Compound; Method; Remark; Result
trigonal calcium magnesium nitride (10-11) covered by cubic calcium oxide (100), lattice match 2; r²SCAN+rVV10; -; "work per unit area to separate the interface into two free surfaces 1.20 J/m²; shortest film–substrate distance 2.00 Å; interfacial dipole shift -0.375 eV"
zinc-blende beryllium telluride (110) covered by α2-Ti3Al (0001); r²SCAN+rVV10; this method failed a lab check: work of separation; work per unit area to separate the interface into two free surfaces 1.72 J/m²
orthorhombic silicon disulfide (010) covered by cubic sodium chloride (100); r²SCAN+rVV10; -; "work per unit area to separate the interface into two free surfaces 0.239 J/m²; shortest film–substrate distance 2.98 Å; interfacial dipole shift 0.117 eV"
C2/c Nb2O5(111) on R-3m YOF(0001); r²SCAN+rVV10; -; "work per unit area to separate the interface into two free surfaces 0.959 J/m²; shortest film–substrate distance 2.09 Å; interfacial dipole shift 0.520 eV"
scheelite calcium tungstate (001) covered by cubic barium fluoride (111); r²SCAN+rVV10; -; "work per unit area to separate the interface into two free surfaces 0.769 J/m²; shortest film–substrate distance 2.26 Å; interfacial dipole shift -1.00 eV"
rock-salt sodium iodide (100) covered by cubic lead telluride (100); r²SCAN+rVV10; -; "work per unit area to separate the interface into two free surfaces 0.456 J/m²; shortest film–substrate distance 3.23 Å; interfacial dipole shift 0.411 eV"
orthorhombic zinc germanium nitride (010) covered by cubic zinc sulfide (110), lattice match 2; r²SCAN+rVV10; -; "work per unit area to separate the interface into two free surfaces 0.892 J/m²; shortest film–substrate distance 1.97 Å; interfacial dipole shift 0.455 eV"
rhombohedral alumina (0001) covered by rhombohedral indium monoselenide (0001); r²SCAN+rVV10; -; "work per unit area to separate the interface into two free surfaces 0.371 J/m²; shortest film–substrate distance 2.79 Å; interfacial dipole shift -0.294 eV"